Simulation summary

Y6ZnSe2S3 in C2/m was studied in r2SCAN, where its N(E_F) equals 0.34 per eV per atom. Within r2SCAN, RhHf3S6 in R-3 is found to have a Rh-projected spin moment magnitude from a calculation with spin-orbit coupling of 0.70 μ_B. Within r2SCAN, Rh5CuIn6 in P2/m is found to have an absorption cross section per unit volume of a small sphere in water from 400 to 700 nm of 21 μm²/μm³ and an absorption cross section per unit volume of a small sphere in water from 700 to 1350 nm of 7.3 μm²/μm³. Within r2SCAN, MnAu2 in I4/mmm is found to have a manganese 3d density of states at the Fermi energy per eV per manganese atom of 0.28 and a gold 5d density of states at the Fermi energy per eV per gold atom of 0.049. Within r2SCAN, Fe2Rh9Pd in P4/mmm is found to have an ω_p of 4.43 eV, a root-mean-square Fermi velocity of 3.01 ×10⁵ m/s, a ρ_0λ product of 8.53 ×10⁻¹⁶ Ω m², an ω_p,min of 3.24 eV, a largest principal value of ω_p of 4.92 eV and a resistivity × MFP along the best axis of 7.15 ×10⁻¹⁶ Ω m². Within r2SCAN + SOC, κ-aluminium fluoride is found to have a spin splitting of the valence band of 0.00 meV, a valence-band spin-splitting coefficient α of 0.00 eV Å, a spin-orbit-induced spin splitting in the conduction band of 0.00 meV and a spin-splitting coefficient α for conduction electrons of 0.00 eV Å. Within HSE06, YAcW2N6 in C2/c is found to have a theoretical direct gap E_g^dir of 3.50 eV, a theoretical energy gap including spin-orbit interaction of 3.31 eV and a theoretical smallest same-k valence-to-conduction gap with SOC of 3.47 eV. CsKNpCl6 in P-31c was studied in r2SCAN+rVV10, where its saturation magnetic polarisation J_s equals 0.11 T.